{"compound": "product complex of the gas-phase ligand exchange Ir(acac)3 + AlH3 → IrH(acac)2 + AlH2(acac)", "system": "singlet; acac: acetylacetonate", "method": "ωB97X-D3(BJ)", "aluminum–oxygen distance for the bond that the reaction forms [Å]": 1.85, "Al-O MBO (bond formed on reaction)": 1.42}
{"compound": "the second transition state in the aqueous cleavage of the Al-O bond of AlCl2(H2O)-OAl(OH)2(H2O) (a cluster model of Al2O3) by H3PO4", "system": "3 further explicit waters, etchant at 1 mol/L, a path on which the metal first binds the new group; at this point: Al-O breaks", "method": "B3LYP-D4/C-PCM", "Al–O distance to the leaving group [Å]": 2.576, "modulus of the imaginary frequency ω_i [1/cm]": 97}